At the r²SCAN level, O₂ZnZr₄ (Cmcm, no. 63) shows a nearest neighbours (Zr–O) of 2.20 Å and a nearest neighbours (Zr–Zn) of 2.69 Å.
According to r²SCAN, HfNb₆Sn₆ (P6/mmm, no. 191) has a nearest neighbours (Nb–Nb) of 2.86 Å, a nearest neighbours (Nb–Sn) of 2.89 Å and a nearest neighbours (Hf–Sn) of 3.05 Å.